DFT results

Within vdW-DF2, OH on unpassivated, bare Re(0001) (associative (non-dissociative) adsorption at 0.95 nm⁻²) is found to have a shortest adsorbate–surface O–Re distance of 2.23 angstrom.